{"formula": "hydroxylated α-cristobalite SiO2(101) with 4.9 single silanols per nm²", "case": "reaction O-VO(OiPr)2* + H2O + H2O → O-VO(OH)(OiPr)* + iPrOH + H2O (co-reactant's ligand exchange; following O-H* + VO(OiPr)3 → O-VO(OiPr)2* + iPrOH; the grafted V is bonded to one O of the surface), 1.63 nm² surface cell", "xc": "transition-state theory on rev-vdW-DF2//r²SCAN+rVV10", "remark": "r2SCAN+rVV10 missed its lab check on barriers; a higher saddle may lie on the way; the products lie above the transition state", "log10(k/s⁻¹) from the adsorbed state at 100 °C": 1.7, "log10(k/s⁻¹) from the adsorbed state at 200 °C": 3.7, "log10(k/s⁻¹) from the adsorbed state at 300 °C": 5.0, "log10(k/s⁻¹) from the adsorbed state at 400 °C": 5.9}
{"formula": "amorphous Ga-Zn oxide (Ga:Zn = 5:1)", "case": "O atom (bonded to 3 Ga; 3.44 Å from the defect) at interstitial H (charge +1; as a hydroxyl; nearest metals Ga at 2.4 Å, Ga at 2.5 Å, Ga at 2.9 Å, Ga at 3.1 Å and Zn at 3.3 Å)", "xc": "r2SCAN meta-GGA", "remark": "such values missed their lab check; a learned potential made the glass", "¹⁷O quadrupole coupling constant (C_Q) [MHz]": 6.12, "ηQ": 0.41}
{"formula": "4H-SiC", "sg": "P63mc", "case": "complex of Cl substituting for C and B substituting for C (ClC–BC), 4H polytype, charge -2, on the C site with 4 Si at 1.88 to 1.90 Å and the C site with 4 Si at 1.89 Å, atom: B with 4 Si at 1.86 to 1.92 Å, part of the defect", "xc": "r²SCAN ΔSCF", "remark": "such values missed their lab check, which had only other elements", "B 1s core-level shift with respect to B_Si in the -1 charge state [eV]": -3.81, "initial-state term of ΔEB(B 1s) (reference: B on the Si site, defect charge -1) [eV]": -3.58, "final-state relaxation contribution to the B 1s BE shift (reference: B on the Si sublattice at charge -1) [eV]": -0.23}
{"formula": "Ru(EtCp)2 adsorbed on a free monolayer of WS2", "case": "adsorbed without dissociation, 0.72/nm²", "xc": "ωB97M-V//r²SCAN+rVV10", "remark": "not checked against measurements", "adsorbate binding energy Eb (more negative = stronger binding) [eV]": -0.84}
{"formula": "wurtzite BeO", "case": "O vacancy (VO), spin magnetic moments of 0 and 1 μB in charge states +2 and +1, respectively", "xc": "HISS", "remark": "such barriers missed their lab check, and real ones can be far lower", "ΔEb for e⁻ capture (Marcus), initial charge state +2 [eV]": 1.90, "classical hole-capture energy barrier from the crossing of the configuration-coordinate curves, initial charge +1 [eV]": 0.88, "activation barrier for capture of a hole at charge +1, Marcus model [eV]": 0.83}
{"formula": "SiCl4 adsorbed on an IrSi(011) slab (axes b < a < c), Si-terminated and precovered with 7.6 Cl per nm²", "case": "surface cell area 1.57 nm²", "xc": "rev-vdW-DF2", "Bader charge on the adsorbate (net) [e]": 0.01, "change in work function due to adsorption [eV]": -0.02, "highest-frequency harmonic mode of the adsorbate [cm-1]": 592}
{"formula": "Si(110) with a single hydrogen atom chemisorbed on each first-layer silicon atom", "case": "etch step (*Si)(*SiH)2Si(OH) + H2O(g) + NH3(g) → (*SiH)2Si(OH)2 + *SiH + NH3(g) (H2O breaking the Si-Si back bond, with NH3 as the proton's relay), 1.25 nm² surface cell", "xc": "r²SCAN+rVV10", "Si–O distance of the newly created bond at the product geometry [Å]": 1.66, "Si–H distance of the newly created bond at the product geometry [Å]": 1.49}
{"formula": "a parallel bilayer of CdI2-type ZnBr2 on ZrS2 sliding from AbC AbC to AbC BcA stacking", "case": "sites lettered from the bottom, anions in capitals, strained to a common lattice", "xc": "DFT-LDA", "remark": "not checked against measurements", "lattice constant a [Å]": 3.625, "electrostatic potential step change (top − bottom, in vacuum) [mV]": -64.1, "switchable 2D polarization (half the absolute change in out-of-plane dipole moment per unit area) [pC/m]": 0.284, "sliding activation energy out of AbC AbC stacking [meV per unit cell]": 20.16, "area-normalised sliding barrier from the AbC AbC stacking [meV/Å²]": 1.771, "interlayer slip barrier from AbC BcA stacking [meV per unit cell]": 3.78}